formula; space group; method; result
Cr1 Mg1 Sn4; I4/mcm, tetragonal; DFT-r2SCAN; "mean Bader charge on magnesium atoms 1.55 e; mean Bader charge on chromium atoms 0.26 e; mean Bader charge on tin atoms -0.45 e"
As3 Mg1 Ni6 P1; P-6m2, hexagonal; DFT-r2SCAN; "mean Bader charge on magnesium atoms 1.66 e; mean Bader charge on nickel atoms 0.12 e; mean Bader charge on arsenic atoms -0.61 e; mean Bader charge on phosphorus atoms -0.55 e"
Cr3 S8 Tl1 V2; Cm, monoclinic; DFT-r2SCAN; "mean Tl Bader volume 28.3 Å3; mean Cr Bader volume 9.6 Å3; mean V Bader volume 9.4 Å3; mean S Bader volume 22.9 Å3"
CsCuInBr6; P1; r2SCAN+rVV10; conduction-band effective mass at 20° from the c axis 41 m0
La2Mn2Ni15; R-3m; DFT-r2SCAN; "mean La Bader volume 19.2 Å3; mean Mn Bader volume 11.1 Å3; mean Ni Bader volume 12.5 Å3"
Ba2 In1 Pd6 Sb1; R-3m, rhombohedral; DFT-r2SCAN; "nearest-neighbour bond length d(Pd–Sb) 2.57 Å; nearest-neighbour bond length d(Pd–In) 2.65 Å; nearest-neighbour bond length d(Ba–Pd) 3.23 Å"
brianite (Na2CaMg(PO4)2); -; r2SCAN shifted to the HSE06 gap; "long-wavelength refractive index 1.61; high-frequency dielectric constant 2.58; refractive index n (λ = 589 nm) 1.62; static electronic birefringence 0.006; double refraction for 589 nm light 0.006; Abbe's number 78"
Au1 Ba2 Zn7; P-4m2, tetragonal; DFT-r2SCAN; ρλ along the worst axis 22.2 ×10⁻¹⁶ Ω m²